[PBEsol on rescaled r2SCAN geometries] cubic Ir [Fm-3m], suspended (111)-oriented film, 1.11 nm in thickness,, thickness: 5 atomic layers, top-side adsorbate: ordered N at 7.8 atoms/nm², temperature: 300 K, transport direction: [1-21] (remark: not checked against measurements): Sharvin conductance per unit width with EF shifted by -0.2 eV = 20.0 G₀/nm, Sharvin conductance per unit width with EF shifted by -0.1 eV = 21.1 G₀/nm, Sharvin conductance per unit width with EF shifted by +0.1 eV = 19.6 G₀/nm, Sharvin conductance per unit width with EF shifted by +0.2 eV = 20.2 G₀/nm
[PBEsol + non-self-consistent spin-orbit coupling on rescaled r2SCAN geometries] cubic Ag [Fm-3m], suspended (110)-oriented film, 3.05 nm in thickness,, 21 atomic layers thick, [1-10] transport direction, T = 300 K (remark: not checked against measurements): conductance per unit width in the ballistic limit = 36.0 G₀/nm, ballistic conductance per unit area = 0.928 ×10¹⁵ S/m², per-area ballistic conductance ratio (G/A)/(G/A)_bulk = 1.00, conductivity ratio σ/σ_bulk assuming equal, constant relaxation times = 0.967
[r2SCAN] hexagonal Os [P63/mmc], suspended (0001)-oriented film, 1.08 nm in thickness,, 5 atomic layers thick, [1-100] transport direction, T = 300 K (remark: not checked against measurements): Sharvin conductance per unit width with EF shifted by -0.2 eV = 19.5 G₀/nm, Sharvin conductance per unit width with EF shifted by -0.1 eV = 20.4 G₀/nm, Sharvin conductance per unit width with EF shifted by +0.1 eV = 21.8 G₀/nm, Sharvin conductance per unit width with EF shifted by +0.2 eV = 21.8 G₀/nm
[RPBE on rescaled r2SCAN geometries] cubic RuAl [Pm-3m], suspended (110)-oriented film, 1.05 nm in thickness,, thickness: 5 atomic layers, top-side adsorbate: ordered N at 7.9 atoms/nm², temperature: 300 K, transport direction: [1-10] (remark: not checked against measurements; functionals differ widely on its moments): Sharvin conductance per unit width with EF shifted by -0.2 eV = 9.55 G₀/nm, Sharvin conductance per unit width with EF shifted by -0.1 eV = 8.16 G₀/nm, Sharvin conductance per unit width with EF shifted by +0.1 eV = 5.77 G₀/nm, Sharvin conductance per unit width with EF shifted by +0.2 eV = 4.81 G₀/nm
[r2SCAN] cubic Rh [Fm-3m], suspended (110)-oriented film, 1.75 nm in thickness,, 13 atomic layers thick, [1-10] transport direction, T = 300 K (remark: not checked against measurements; magnetic here, unlike the bulk, perhaps spuriously; functionals differ widely on its moments): Sharvin conductance per unit width with EF shifted by -0.2 eV = 36.8 G₀/nm, Sharvin conductance per unit width with EF shifted by -0.1 eV = 36.2 G₀/nm, Sharvin conductance per unit width with EF shifted by +0.1 eV = 34.9 G₀/nm, Sharvin conductance per unit width with EF shifted by +0.2 eV = 34.5 G₀/nm
[PBEsol on rescaled r2SCAN geometries] Ta [Im-3m], free-standing 0.7 nm thick (110) film, 3 atomic layers, with 6.5 N atoms/nm² adsorbed in an ordered layer on the top face, 300 K, current along [001] (remark: not checked against measurements): Sharvin conductance per unit width with EF shifted by -0.2 eV = 10.8 G₀/nm, Sharvin conductance per unit width with EF shifted by -0.1 eV = 10.2 G₀/nm, Sharvin conductance per unit width with EF shifted by +0.1 eV = 9.87 G₀/nm, Sharvin conductance per unit width with EF shifted by +0.2 eV = 10.6 G₀/nm
[PBEsol on rescaled r2SCAN geometries] tetragonal CuAl2 [I4/mcm], suspended (110)-oriented film, 1.13 nm in thickness,, 11-atomic-layer slab, both surfaces Al-terminated, unrelaxed spacing of 0.77 Å to the subsurface Cu layer, T = 300 K, transport along [1-1-1] (remark: not checked against measurements): Sharvin conductance per unit width with EF shifted by -0.2 eV = 14.1 G₀/nm, Sharvin conductance per unit width with EF shifted by -0.1 eV = 13.4 G₀/nm, Sharvin conductance per unit width with EF shifted by +0.1 eV = 13.6 G₀/nm, Sharvin conductance per unit width with EF shifted by +0.2 eV = 13.7 G₀/nm
[PBEsol on rescaled r2SCAN geometries] cubic CoSi2 [Fm-3m], suspended (100)-oriented film, 0.71 nm in thickness,, 5 atomic planes, both outermost planes Si, [011] transport at 300 K (remark: not checked against measurements): conductance per unit width in the ballistic limit = 6.78 G₀/nm, ballistic conductance per unit area = 0.742 ×10¹⁵ S/m², per-area ballistic conductance ratio (G/A)/(G/A)_bulk = 0.922, conductivity ratio σ/σ_bulk assuming equal, constant relaxation times = 0.778
[r2SCAN] cubic RhAl [Pm-3m], suspended (110)-oriented film, 4 nm in thickness,, 19 atomic layers thick, [1-10] transport direction, T = 300 K (remark: not checked against measurements): Sharvin conductance per unit width with EF shifted by -0.2 eV = 17.9 G₀/nm, Sharvin conductance per unit width with EF shifted by -0.1 eV = 17.9 G₀/nm, Sharvin conductance per unit width with EF shifted by +0.1 eV = 20.2 G₀/nm, Sharvin conductance per unit width with EF shifted by +0.2 eV = 22.9 G₀/nm
[RPBE on rescaled r2SCAN geometries] TiN [Fm-3m], free-standing 0.45 nm thick (110) film, 3 atomic layers, 300 K, current along [001] (remark: not checked against measurements): Sharvin conductance per unit width with EF shifted by -0.2 eV = 4.28 G₀/nm, Sharvin conductance per unit width with EF shifted by -0.1 eV = 4.55 G₀/nm, Sharvin conductance per unit width with EF shifted by +0.1 eV = 4.80 G₀/nm, Sharvin conductance per unit width with EF shifted by +0.2 eV = 4.66 G₀/nm
[r2SCAN] W [Im-3m], free-standing 0.67 nm thick (110) film, 3 atomic layers, with 7 F atoms/nm² adsorbed in an ordered layer on the top face, 300 K, current along [001] (remark: not checked against measurements): conductance per unit width in the ballistic limit = 8.69 G₀/nm, ballistic conductance per unit area = 1.00 ×10¹⁵ S/m², per-area ballistic conductance ratio (G/A)/(G/A)_bulk = 1.14, conductivity ratio σ/σ_bulk assuming equal, constant relaxation times = 0.815, ballistic conductance normalized to the clean-film value in the same crystallographic direction = 0.787
[PBEsol + non-self-consistent spin-orbit coupling on rescaled r2SCAN geometries] ZrN [Fm-3m], free-standing 1.83 nm thick (100) film, 8 atomic layers, 300 K, current along [001] (remark: not checked against measurements): conductance per unit width in the ballistic limit = 22.2 G₀/nm, ballistic conductance per unit area = 0.945 ×10¹⁵ S/m², per-area ballistic conductance ratio (G/A)/(G/A)_bulk = 0.898, conductivity ratio σ/σ_bulk assuming equal, constant relaxation times = 0.820
[PBEsol + non-self-consistent spin-orbit coupling on rescaled r2SCAN geometries] cubic Au [Fm-3m], suspended (111)-oriented film, 0.71 nm in thickness,, 3 atomic layers thick, [10-1] transport direction, T = 300 K (remark: not checked against measurements): conductance per unit width in the ballistic limit = 9.14 G₀/nm, ballistic conductance per unit area = 1.00 ×10¹⁵ S/m², per-area ballistic conductance ratio (G/A)/(G/A)_bulk = 1.09, conductivity ratio σ/σ_bulk assuming equal, constant relaxation times = 1.06
[PBEsol on rescaled r2SCAN geometries] hexagonal MoP [P-6m2], suspended (0001)-oriented film, 0.8 nm in thickness,, thickness 5 atomic layers, two Mo-terminated surfaces, plus an ordered top-side O adlayer, areal density 5.5 at./nm², T = 300 K, I ∥ [11-20] (remark: not checked against measurements): Sharvin conductance per unit width with EF shifted by -0.2 eV = 7.60 G₀/nm, Sharvin conductance per unit width with EF shifted by -0.1 eV = 7.18 G₀/nm, Sharvin conductance per unit width with EF shifted by +0.1 eV = 5.20 G₀/nm, Sharvin conductance per unit width with EF shifted by +0.2 eV = 4.70 G₀/nm
[RPBE on rescaled PBEsol geometries] cubic CoAl [Pm-3m], suspended (110)-oriented film, 1.2 nm in thickness,, 6 atomic layers thick, [001] transport direction, T = 300 K (remark: not checked against measurements): Sharvin conductance per unit width with EF shifted by -0.2 eV = 11.4 G₀/nm, Sharvin conductance per unit width with EF shifted by -0.1 eV = 11.4 G₀/nm, Sharvin conductance per unit width with EF shifted by +0.1 eV = 9.75 G₀/nm, Sharvin conductance per unit width with EF shifted by +0.2 eV = 9.22 G₀/nm
[RPBE on rescaled r2SCAN geometries] hexagonal TaN [P-6m2], suspended (11-20)-oriented film, 0.73 nm in thickness,, 5 atomic layers thick, [0001] transport direction, T = 300 K (remark: not checked against measurements; functionals differ widely on its moments; very sensitive to the Fermi level): Sharvin conductance per unit width with EF shifted by -0.2 eV = 5.78 G₀/nm, Sharvin conductance per unit width with EF shifted by -0.1 eV = 5.72 G₀/nm, Sharvin conductance per unit width with EF shifted by +0.1 eV = 4.10 G₀/nm, Sharvin conductance per unit width with EF shifted by +0.2 eV = 4.52 G₀/nm